Calculated properties

r²SCAN run on Hg3SSe2 in Imm2 finished: lowest optical phonon frequency at Γ (imaginary shown as negative) = 17.88 1/cm
PET-OMat-S (machine-learned potential) run on NbCrCo in Imma, at 6 GPa finished: lowest optical phonon frequency at Γ (imaginary shown as negative) = 127.4 1/cm
HSE run on MgLa2YN in P4/mmm, in the MgLa2InN lattice finished: lowest optical phonon frequency at Γ (imaginary shown as negative) = 57.38 1/cm
PET-MAD-S 1.6 (machine-learned potential) run on Ti2Ga3N5 in Imm2, in the Sc2Ga3N5 lattice finished: lowest optical phonon frequency at Γ (imaginary shown as negative) = 130.9 1/cm
PET-OMAD-S (machine-learned potential) run on ordered Y3Al0.5Ga0.5Se2 in C2/m finished: lowest optical phonon frequency at Γ (imaginary shown as negative) = 66.99 1/cm
r²SCAN run on TaVGa2 in Amm2, ε_biax = -0.8% in the (001) plane finished: lowest optical phonon frequency at Γ (imaginary shown as negative) = 63.42 1/cm
HISS run on wurtz-kesterite Ag2ZnSiS4, uniaxial strain ∥ [001]: -3% finished: lowest optical phonon frequency at Γ (imaginary shown as negative) = 40.78 1/cm
rVV10 run on ordered Sn0.5Ge0.5Se2 in C2/m finished: lowest optical phonon frequency at Γ (imaginary shown as negative) = 54.49 1/cm
r²SCAN run on ScAl5N6 in P3m1, -1.5% biaxial strain in the (0001) plane finished: lowest optical phonon frequency at Γ (imaginary shown as negative) = 76.25 1/cm, orientation-averaged phonon thermal conductivity at 300 K = 116.9 W/(m·K), lattice thermal conductivity perpendicular to the c axis at 300 K = 156.2 W/(m·K), κ_l,avg (300 K, no isotope scattering) = 117.0 W/(m·K)
PET-OMat-S (machine-learned potential) run on LiInTe2 in P3m1 finished: lowest optical phonon frequency at Γ (imaginary shown as negative) = 34.09 1/cm
r²SCAN run on Mg2ScPd3 in P4/mmm, uniaxial strain ∥ [110]: +3% finished: lowest optical phonon frequency at Γ (imaginary shown as negative) = 83.97 1/cm
HSE run on BN in F-43m, +1.5% shear strain between [110] and [001] finished: lowest optical phonon frequency at Γ (imaginary shown as negative) = 1061 1/cm